Simulation summary

the barrier-top configuration for Si diffusion into stepped Mo(321) (1.8 Si atoms/nm², between the most stable surface site and the most stable site 2.15–4.3 Å below the surface) was studied in rev-vdW-DF2 (remark: a whole plane shifted sideways, so it may depend on the slab's size; the saddle leads to a state with a displaced host atom), where its vibrational wavenumber of Si in the frozen host (lower of two modes normal to the path) equals 384 cm⁻¹ and its higher frequency of the two Si modes orthogonal to the reaction coordinate in a rigid host equals 588 cm⁻¹.